Simulation summary

ordered CaMg$_{0.5}$Zn$_{1.5}$ (R-3m) was studied in hybrid DFT (HSE06), where its calculated energy band gap equals 0.00 eV.
Within hybrid DFT (HSE06), B$_5$P$_2$AsBi$_2$ (C2) is found to have a calculated energy band gap of 1.48 eV.